DFT results

We ran r2SCAN+rVV10//rev-vdW-DF2 on the reaction cyclo[CH(SiH3)CHCHCHCH]* → cyclo[CH(SiH2)CHCHCHCH]* + H* on Co/Si-terminated CoSi(100) (remark: the same calculation in rev-vdW-DF2 missed its lab check; the barrier may be too low, as DFT didn't follow the whole path; it probably has a faster way to split; the slab's lower magnetic state isn't used) and found that its activation barrier relative to the adsorbed reactant is 0.18 eV and its transition-state energy relative to the gas-phase reactant is -2.24 eV.
We ran r2SCAN+rVV10 on initially bare NiAl(110), after adsorbing 26.0 F per nm² (0.92 nm² cell) (remark: a rebuilt layer, which a real surface needn't reach; from a provisional projection) and found that its ⟨ICOHP⟩ of intact Al–Ni back bonds before modification (lifted surface Al bearing 3 added F) is -1.63 eV and its mean ICOHP per surviving Al–Ni back bond on the modified surface (lifted surface Al bonded to 3 of the added F atoms) is -2.15 eV.
When the (111) CTB in indium phosphide (F-43m) (twinned by rotation, not reflection, both in-plane axes shortened by 2%) is calculated with LDA on r2SCAN geometries (remark: not checked against measurements), the fault energy per unit area is 5.8 mJ/m².
We ran CCSD(T)//ωB97X-D3(BJ) on the gas-phase ion-pair formation e⁻ + Mn(OAc) → Mn⁺ + OAc⁻ + e⁻ (remark: not checked against measurements) and found that its thermodynamic threshold energy at 0 K is 7.98 eV.
When an In atom (with a share of the trapped electrons; neighbours O at 2.12, 2.14 and 2.34 Å; nearest metal Zn at 2.82 Å; 1.46 Å from the defect) at an O vacancy (charge 0; the missing O was bonded to 2 In and 2 Zn; nearest metals In at 1.5 Å, Zn at 2.3 Å, In at 2.3 Å, Zn at 3.3 Å and Ga at 3.4 Å) in low-density amorphous InGaZnO4 (5.24 g/cm³) is calculated with LAK on r2SCAN geometries (remark: such values missed their lab check, which had only other elements; a learned potential made the glass), the C_Q (e²qQ/h) of ¹¹⁵In is 397 MHz and the quadrupole asymmetry parameter η is 0.69.
We ran HSE06 on r2SCAN+rVV10 geometries on a Pca2_1 Hf0.5Zr0.5O2 (010) slab in vacuum (6 cation layers) (2 NH3 adsorbed for every 27 Å² of each face, alternately stacked Hf and Zr planes, polar direction parallel to c) (remark: not checked against measurements; sensitive to the arrangement of H; the k-mesh can miss a band edge) and found that its IP (average of both sides) is 5.25 eV.
We ran B2GP-PLYP-D3(BJ)//ωB97X-D3(BJ) on the gas-phase ion-pair formation e⁻ + nBuNH2 → CH3CH2CH2CH2NH⁺ (rearranged) + H⁻ + e⁻ (parent molecule: butylamine) (remark: not checked against measurements) and found that its thermodynamic threshold energy at 0 K is 8.75 eV.
We ran r2SCAN+rVV10 on a slab model of the monoclinic HfO2 (100) surface (P21/c, free-standing, 6 cation layers) (both surfaces substituted, each with 1 × (3 O → 2 N) per 27 Å²) (remark: not checked against measurements; the k-mesh can miss a band edge) and found that its electron affinity χ referenced to the bulk CBM on the side with the higher vacuum level is 1.53 eV and its Eea relative to the bulk conduction-band edge (face with the lower vacuum energy) is 1.42 eV.
We ran r2SCAN+rVV10 on the reaction Si2H6(g) → Si2H5* + H* (dissociative adsorption) at the two atoms of one dimer (bare Ge and bare Ge) on clean (2×1)-reconstructed Si0.5Ge0.5(001) under −2.0% epitaxial strain, matched to Si (2.36 nm² slab cell) (remark: not checked against measurements; one random arrangement of the alloy) and found that its E_ads before reaction (negative = bound) is -0.64 eV and its reaction energy ΔE, separated reactants → product is -1.89 eV.
We ran r²SCAN on an O atom (neighbours Ga at 1.86 Å (which has 4 O), In at 2.08 Å (5 O), In at 2.15 Å (6 O); 2.49 Å from the defect) at interstitial H (charge -1; as H on metal; nearest metals In at 1.8 Å, Ga at 2.0 Å, Ga at 2.6 Å, Zn at 2.8 Å and In at 3.4 Å) in In-Ga-Zn oxide (amorphous, 5:1:3 metal atomic ratio) (remark: such values missed their lab check; a learned potential made the glass; usually not the lowest form at this charge) and found that its ¹⁷O quadrupole coupling constant (C_Q) is 5.46 MHz and its quadrupole asymmetry parameter η is 0.32.
When Zr(NMe2)4 adsorbed on hydroxylated rutile SnO2(110), with 4.7 terminal OH and 4.7 bridging OH per nm² (adsorbed without dissociation, 0.78/nm²) is calculated with r2SCAN+rVV10 (remark: the gap nearly closes, so it's sensitive to the cell and method; at best metastable, as a reacted form is lower in r2SCAN+rVV10), the nonlocal correlation contribution to the adsorption energy (dispersion) is -0.75 eV.
When the reaction RuCp2 → C10H9Ru* + H* (by C-H scission, with the H going to the surface's N; RuCp2 = bis(cyclopentadienyl)ruthenium) at a full inhibitor layer of butylphosphonic acid (bound by BuPO3H2 → PC4H10O3* + ½ H2; 5.6 per nm²) on clean TiN(100) surface (lateral cell area: 1.78 nm²) is calculated with r2SCAN+rVV10 (remark: not checked against measurements; a surface atom is drawn up, over an unknown barrier; from a constrained structure, not a true saddle), the transition-state energy referenced to the reactants at infinite separation is 14.27 eV and the change in transition-state energy due to the inhibitor (inhibited − uninhibited, most favorable site on each) is 14.04 eV.
When Ge-Si bond breaking by H2O in the water-solvated Ge(SiH3)3-SiH3 cluster model of SiGe (microsolvated by 3 additional waters, in pure water, direct adduct-free channel, not the lowest channel located) is calculated with ωB97M-V/SMD//B3LYP-D4 (remark: this method missed its lab check; ωB97M-V's barriers for Ge and SiGe are far above those from measured etch rates), the ΔG‡ at 25 °C (maximum rise in G from the reactants or any prior minimum) is 227.2 kJ mol⁻¹.
We ran r2SCAN on PBEsol geometries on platinum atoms randomly occupying aluminum lattice sites in AlPt (P213) (concentration 12% on the aluminum sublattice, 6.2 per 100 sites overall) and found that its Fermi-level DOS per atom is 0.33 states/(eV atom).
When the reaction cyclo[CH(SiH3)CHCHCHCH]* → cyclo[CH(SiH2)CHCHCHCH]* + H* on Si-terminated hexagonal MoSi2(10-11) is calculated with harmonic transition-state theory on RPBE//rev-vdW-DF2 (remark: the saddle is mainly another motion than the bond's breaking), the lg(k_fwd/s⁻¹) at 200 °C is 2.3, the lg(k_fwd/s⁻¹) at 300 °C is 3.9, the lg(k_fwd/s⁻¹) at 400 °C is 5.0, the log10 kb (s⁻¹ per site, unit coverages) at 300 °C is 0.8 and the log10 of the reactive sticking coefficient at 300 °C is -12.8.
When gas-phase negative ion formation via e⁻ + GeHI2 → GeHI⁻ + I is calculated with PBE0-D3(BJ)//ωB97X-D3(BJ) (remark: not checked against measurements), the thermodynamic threshold energy at 0 K is 0.01 eV.
When the sublimation Zn4(C2H7N2)4(Et)4(s) → Zn4(C2H7N2)4(Et)4(g) (C2H7N2 has SMILES CN(C)[NH-]) (molecular solid, space group: P21/c, formula units per primitive cell: 4) is calculated with rev-vdW-DF2 (remark: this method missed its lab check on differences between like compounds; this functional's sublimation energies depend on the pseudopotentials), the static energy of sublimation ΔE_sub, phonons and molecular vibrations excluded is 161.5 kJ mol⁻¹, the subl. enthalpy (298 K, ΔE_static − 2RT approximation) is 156.5 kJ mol⁻¹, the static sublimation energy without molecular relaxation is 169.5 kJ mol⁻¹ and the conformational energy change from the in-crystal to the relaxed gas-phase geometry is -8.0 kJ mol⁻¹.
We ran a collision-limit estimate on ωB97M-V//PBE0-D3(BJ) with Lindemann falloff on the gas-phase reaction MoOF → MoF + O (remark: not checked against measurements) and found that its decadic logarithm of the maximum rate coefficient in s⁻¹ at 300 °C in 100 Pa of N2 is -45.8.
We ran LDA on monoclinic (P21/c) HfO2 with Al on 3.12% of the cation sites and Ta on 3.12% of the cation sites (stress-free, one quasi-random Hf30AlTaO64 cell) (remark: not checked against measurements) and found that its average high-frequency dielectric constant ε∞ is 4.99.
When Ni2ScSi2 (I4/mmm) (J ∥ [010] on (101), single crystal, Fuchs-Sondheimer-type diffuse surfaces with p = 0) is calculated with r2SCAN + a Boltzmann size-effect model (remark: not checked against measurements; its bulk resistivity comes from a calculation that missed its lab check), the ρ_film (5 nm, 295 K) is 34.4 μΩ·cm, the ρ_film (10 nm, 295 K) is 27.3 μΩ·cm and the ρ_film (20 nm, 295 K) is 23.8 μΩ·cm.
When gaseous GeMe2I2⁻ (doublet, anion of: diiododimethylgermane) is calculated with ωB97X-D3(BJ), the center-to-ligand Ge-C separation is 1.979 Å, the center-to-ligand Ge-I separation is 2.765 Å, the C-Ge-C bond angle is 105 °, the θ(C–Ge–I) is 98 ° and the I-Ge-I bond angle is 153 °.
When the ledge along [011] on the (100)-oriented surface of lead (Fm-3m) (unreconstructed monatomic step, vicinal (9 -1 1) surface, terrace width 15.7 Å, Pb atom with coordination number 10 (cutoff 4.18 Å)) is calculated with GGA-PBEsol, the outward displacement from the bulk position normal to the vicinal surface is 0.06 Å and the mean bond strain with respect to the bulk crystal is -0.3 %.
We ran HSE06-D3(BJ)//r2SCAN+rVV10 on the reaction Mo(CO)6 → Mo(CO)5* + CO at a full inhibitor layer of benzenethiol (bound by PhSH + NH2* → C6H5S* + NH3; 3.4 per nm²), less one molecule per cell, on amorphous Si3N4 with 4.3 NH2 and 4.3 NH per nm² (1.16 nm² cell) (remark: not checked against measurements; an unconfirmed saddle; its edge-sharing tetrahedra may be unusually reactive; one patch of a glass that a learned potential made; the slab has a lower form) and found that its transition-state energy referenced to the reactants at infinite separation is 0.90 eV, its ΔE‡ (from the adsorbed state) is 1.46 eV and its change in transition-state energy due to the inhibitor (inhibited − uninhibited, most favorable site on each) is 0.42 eV.
When trisilylamine adsorbed on bare Si(100), with buckled dimers (p(2×2)) (adsorbed without dissociation, 0.85/nm²) is calculated with r2SCAN+rVV10 (remark: this method missed its lab check; at best metastable, as a reacted form is lower in r2SCAN+rVV10), the adsorption energy, defined as E(adsorbate/surface) − E(surface) − E(free adsorbate) is -1.04 eV.